DFT results

1. RbInSe₂O₈ [R-3, rhombohedral]: r²SCAN formation energy -1.22 eV per atom